{"formula": "InGaZnO4 (amorphous, quench rate = 3 K/ps)", "case": "O atom (bonded to 1 Ga and 2 Zn; to 1 In, 1 Ga and 2 Zn without the defect; 3.22 Å from the defect) at interstitial H (charge -1; as a hydroxyl; nearest metals Ga at 2.3 Å, Zn at 2.5 Å, Zn at 2.6 Å, In at 3.0 Å and Zn at 3.1 Å)", "xc": "r2SCAN", "remark": "such values missed their lab check; a learned potential made the glass; it may ionize in a larger cell; metals trap two of the electrons, and in HSE06 such forms are almost never as stable as charge +1", "quadrupole coupling C_Q of ¹⁷O [MHz]": 4.33, "field-gradient asymmetry η": 0.86}